DFT results

| Compound | Space group | Case | Theory | Conduction-electron plasma energy [eV] |
|---|---|---|---|---|
| half-Heusler MgNiSb | - | wavelength: 250, thickness: 10 | PBEsol, from the optical spectrum | 5.90 |
| Ir4 Mg1 Rh4 | I4/mmm, tetragonal | wavelength: 633, thickness: 10 | PBEsol, from the optical spectrum | 3.65 |
| Pd2 Sr1 Tl2 | I4/mmm, tetragonal | - | r2SCAN, from the optical spectrum | 4.94 |
| Ag1 Ca2 Pt1 | Fm-3m, cubic | - | r2SCAN, from the optical spectrum | 5.35 |
| C14 SrMg2 | P63/mmc | - | r2SCAN, from the optical spectrum | 3.61 |
| In4Sn | P-3m1 | - | r2SCAN+rVV10, from the optical spectrum | 8.95 |
| Al2 B6 Lu1 | P6/mmm, hexagonal | wavelength: 633, thickness: 10 | PBEsol, from the optical spectrum | 5.60 |
| LiCdIn | Pmma | - | r2SCAN, from the optical spectrum | 5.07 |
| BaCd5 | P6/mmm | wavelength: 250, thickness: 10 | PBEsol, from the optical spectrum | 5.03 |
| Al1 Mg1 Pd2 | Fm-3m, cubic | wavelength: 850, thickness: 10 | r2SCAN, from the optical spectrum | 8.26 |
| Sb1 Te1 Th1 | P4/nmm, tetragonal | wavelength: 633, thickness: 10 | PBE, from the optical spectrum | 4.09 |
| Ta2Se3 | P21/m | - | r2SCAN, from the optical spectrum | 2.04 |
| Hg3 Li5 | P4/mmm, tetragonal | - | r2SCAN, from the optical spectrum | 6.91 |
| P1 Ru1 Th1 | Pnma, orthorhombic | - | r2SCAN, from the optical spectrum | 2.93 |
| Ca1 Ge1 Pt1 | Pnma, orthorhombic | wavelength: 633, thickness: 10 | PBEsol, from the optical spectrum | 3.94 |
| Cu8 Mg11 Sb6 Sn5 | C2, monoclinic | wavelength: 555, thickness: 10 | r2SCAN, from the optical spectrum | 3.20 |
| Nb1 Te1 | Fm-3m, cubic | wavelength: 633, thickness: 10 | r2SCAN, from the optical spectrum | 6.74 |
| SrPtSb | P-6m2 | - | r2SCAN, from the optical spectrum | 4.78 |
| Bi2 Sn1 Sr1 | P4/mmm, tetragonal | - | r2SCAN, from the optical spectrum | 6.79 |
| Al3 Cd1 Sr2 | R-3m, rhombohedral | - | r2SCAN, from the optical spectrum | 5.41 |
| Hg9 O1 | R-3m, rhombohedral | - | r2SCAN+rVV10, from the optical spectrum | 5.39 |
| C6 Ca2 Pd1 Si1 | P-6m2, hexagonal | wavelength: 633, thickness: 10 | PBEsol, from the optical spectrum | 3.98 |
| Ca3 K9 Rh4 Si4 | P4/nmm, tetragonal | - | r2SCAN, from the optical spectrum | 2.81 |
| Hg1 I3 | Pmmn, orthorhombic | - | r2SCAN+D4, from the optical spectrum | 3.60 |